According to DFT-PBEsol, the barium rhodium oxide Ba3RhO6 [C2/m] (remark: not the ground state) has a frequency of the lowest Γ-point optical mode (negative values denote imaginary frequencies) of 69.69 cm⁻¹.
According to TPSS, NbCoMo4 [Cmm2] has a DOS near E_F (about ±0.2 eV) of 0.769 states/eV per atom.